1. CuInW2O8 (C2/c), Mg on Cu's site, in the growth that favours it most: r2SCAN with HSE06 band edges (remark: further charges may be stable) formation energy with Fermi level at valence band top (charge +1) -0.46 eV, formation energy with Fermi level at valence band top (charge 0) 1.15 eV
2. Li6NBr3 (Ibca), interstitial H, in the growth that favours it most: r2SCAN with HSE06 band edges formation energy with Fermi level at valence band top (charge +1) -1.83 eV, formation energy with Fermi level at valence band top (charge -1) 3.21 eV
3. bismuth iridium sulfide (BiIrS) (No. 198), As on the S site, at the chemical potential limit most favorable to the defect: r2SCAN with HSE06 band edges formation energy with Fermi level at valence band top (charge 0) 1.46 eV, formation energy with Fermi level at valence band top (charge -1) 1.49 eV
4. yttrium bismuth oxide (YBiO₃) (No. 62), F on the O site, 8d (0.18, 0.57, 0.66), at the defect's most favourable chemical potentials: r2SCAN with HSE06 band edges formation energy with Fermi level at valence band top (charge +1) -1.34 eV, formation energy with Fermi level at valence band top (charge 0) 1.48 eV, formation energy with Fermi level at valence band top (charge -1) 4.33 eV
5. barium indium gallium oxide (Ba₂InGaO₅) (No. 74), F on the O site, 8g position, fractional coordinates 0.25, 0.01, 0.25, growth environment where the defect forms most readily: r2SCAN with HSE06 band edges (remark: further charges may be stable) formation energy with Fermi level at valence band top (charge +1) -1.54 eV, formation energy with Fermi level at valence band top (charge 0) 1.36 eV
6. Ga₅As₃S₃ (No. 25), Si on the Ga site, 2g position, fractional coordinates 0, 0.35, 0.03, growth environment where the defect forms most readily: r2SCAN with HSE06 band edges formation energy with Fermi level at valence band top (charge +1) -0.11 eV, formation energy with Fermi level at valence band top (charge -1) 2.98 eV
7. gallium oxide (Ga₂O₃) (No. 60), Er on the Ga site, at the chemical potential limit most favorable to the defect: r2SCAN with HSE06 band edges (remark: further charges may be stable) formation energy with Fermi level at valence band top (charge +2) 0.58 eV, formation energy with Fermi level at valence band top (charge +1) 0.78 eV, formation energy with Fermi level at valence band top (charge 0) 1.73 eV
8. niobium palladium selenide (Nb₂Pd₃Se₈) (No. 55), F on the Se site, Wyck. 4h, x/a = 0.07, y/b = 0.38, z/c = 0.5, allowed chemical potentials that minimize the defect's E_f: r2SCAN with HSE06 band edges formation energy with Fermi level at valence band top (charge +1) 0.85 eV, formation energy with Fermi level at valence band top (charge 0) 1.52 eV, formation energy with Fermi level at valence band top (charge -1) 2.52 eV